Calculated properties

Within PBEsol, a (100) film of Li2AgCd (about 11 Å thick ({110} on the underlying cubic axes), with Au for the outermost Ag) (remark: doubtful) is found to have a DOS near E_F (about ±0.2 eV) of 0.380 states/eV per atom.
Within PBE, a (0001) film of Nb₂Mn (about 11 Å thick ({111} on the underlying cubic axes), with Zr for the outermost Nb) is found to have a DOS near E_F (about ±0.2 eV) of 1.039 states/eV per atom.
Within PBEsol, the (11-20) surface of LaNi2Si (space group R-3m) (6.0 Å film) is found to have a DOS near E_F (about ±0.2 eV) of 1.015 states/eV per atom.
Within LDA (VWN), La₂TeI₂ (space group R3̄m, No. 166) is found to have a DOS near E_F (about ±0.2 eV) of 0.514 states/eV per atom.
Within PBE, α-ZrSi (space group Pnma) is found to have a DOS near E_F (about ±0.2 eV) of 0.276 states/eV per atom.
indium (space group Im3̄m, No. 229) was studied in PW91, where its DOS near E_F (about ±0.2 eV) equals 0.467 states/eV per atom and its average Fermi velocity equals 15.02 10⁵ m/s.
a (001)-oriented NaCl-type hafnium carbide surface (11.5 Å film) was studied in PBEsol, where its DOS near E_F (about ±0.2 eV) equals 0.147 states/eV per atom.
a (001)-oriented S-MgCuAl₂ surface (10.7 Å film) was studied in r2SCAN, where its DOS near E_F (about ±0.2 eV) equals 0.387 states/eV per atom.
Within revPBE, a (101̄0)-oriented L11 NiCu surface (6.4 Å film) is found to have a DOS near E_F (about ±0.2 eV) of 1.224 states/eV per atom.
Within MS2, a (0001)-oriented ruthenium surface (8.5 Å film) is found to have a DOS near E_F (about ±0.2 eV) of 1.180 states/eV per atom.
Within PBE, the (100) surface of Ta2WMo2 (space group C2/m) (6.5 Å film) is found to have a DOS near E_F (about ±0.2 eV) of 1.234 states/eV per atom.
Within LDA, a sheet of niobium diselenide (space group P6₃/mmc, No. 194) (1 layer) is found to have a DOS near E_F (about ±0.2 eV) of 0.892 states/eV per atom.
Within PBEsol, a (010)-oriented AuCuIn₈ surface (space group C222, No. 21) (6.0 Å film) (remark: doubtful) is found to have a DOS near E_F (about ±0.2 eV) of 0.442 states/eV per atom.
a (001)-oriented SrPtIn₂ surface (space group Cmcm, No. 63) (7.9 Å film) was studied in WC (remark: doubtful), where its DOS near E_F (about ±0.2 eV) equals 0.742 states/eV per atom.
A (0001) film of CrSn2 (about 7 Å thick, with Mo for the outermost Cr) was studied in PBEsol, where its DOS near E_F (about ±0.2 eV) equals 0.848 states/eV per atom and its maximum local spin moment equals 2.976 μB.
Within PBE, CsRb (space group P21/m) is found to have a DOS near E_F (about ±0.2 eV) of 1.024 states/eV per atom and an average Fermi velocity of 4.664 10⁵ m/s.
The (101) surface of RuNi (space group P4/mmm) (4.2 Å film) was studied in BLYP, where its DOS near E_F (about ±0.2 eV) equals 1.428 states/eV per atom.
Within PBE, the (100) surface of FeCoB2 (space group Pmn21) (6.0 Å film) is found to have a DOS near E_F (about ±0.2 eV) of 0.632 states/eV per atom, a degree of spin polarisation around E_F of -44.65 % and a maximum local spin moment of 1.902 μB.
Within r2SCAN, the (001) face of white tin (tin) (4.0 Å film) (remark: doubtful) is found to have a DOS near E_F (about ±0.2 eV) of 0.590 states/eV per atom.
Within r2SCAN, Fe₂Mn (space group I4/mmm, No. 139) is found to have a DOS near E_F (about ±0.2 eV) of 1.156 states/eV per atom, an average Fermi velocity of 2.876 10⁵ m/s, a degree of spin polarisation around E_F of 7.24 % and a maximum local spin moment of 2.647 μB.
A (100) film of Pt2GeSi (about 7 Å thick ({110} on the underlying tetragonal axes), with Sn for the outermost Ge) was studied in PBEsol+SOC, where its DOS near E_F (about ±0.2 eV) equals 0.355 states/eV per atom.
a (101)-oriented CoNiSi₄ surface (space group P4/mmm, No. 123) (12.3 Å film) was studied in PBE+rVV10L, where its DOS near E_F (about ±0.2 eV) equals 0.262 states/eV per atom.
Within WC, the (11-20) surface of InGaBi2 (space group R-3m) (8.5 Å film) (remark: doubtful) is found to have a DOS near E_F (about ±0.2 eV) of 0.522 states/eV per atom.
a (001)-oriented fcc lanthanum surface (15.4 Å film) was studied in r2SCAN, where its DOS near E_F (about ±0.2 eV) equals 1.673 states/eV per atom.
A (101) film of NiFe (about 10 Å thick ({111} on the underlying cubic axes), with Al for the outermost Fe) was studied in PBEsol, where its DOS near E_F (about ±0.2 eV) equals 0.713 states/eV per atom, its degree of spin polarisation around E_F equals -25.70 % and its maximum local spin moment equals 2.492 μB.
Within PBE, the (110) surface of ZrHfN2 (space group P4/mmm) (9.0 Å film) is found to have a DOS near E_F (about ±0.2 eV) of 0.383 states/eV per atom.
Within PBE, a (112̄0)-oriented Zr₃NbC₄ surface (space group R3̄m, No. 166) (8.2 Å film) is found to have a DOS near E_F (about ±0.2 eV) of 0.313 states/eV per atom.
a (101̄0)-oriented IrCuAl₂ surface (space group P6₃mc, No. 186) (10.8 Å film) was studied in PBEsol, where its DOS near E_F (about ±0.2 eV) equals 0.336 states/eV per atom.
Within PBE+rVV10L, ZrSnS₂Se₂ (space group P2/m, No. 10) (remark: doubtful) is found to have a DOS near E_F (about ±0.2 eV) of 0.157 states/eV per atom.
Pd₄Se (space group P4̄2₁c, No. 114) was studied in LDA, where its DOS near E_F (about ±0.2 eV) equals 0.458 states/eV per atom.
Within LDA, a (101̄0)-oriented hexagonal iron telluride surface (space group P6₃/mmc, No. 194) (7.1 Å film) is found to have a DOS near E_F (about ±0.2 eV) of 1.473 states/eV per atom, a degree of spin polarisation around E_F of -42.91 % and a maximum local spin moment of 2.200 μB.
Within r2SCAN, a (100)-oriented CoNi₂Si₆ surface (space group I4/mmm, No. 139) (3.8 Å film) is found to have a DOS near E_F (about ±0.2 eV) of 0.423 states/eV per atom.